Simulation summary

We ran r²SCAN on cristobalite-like BPO₄ ((100) biaxial strain, ε = +3%) (remark: doubtful) and found that its shortest P–neighbor distance in the first coordination shell is 1.529 Å and its maximum first-shell P–neighbour separation r_max is 1.533 Å.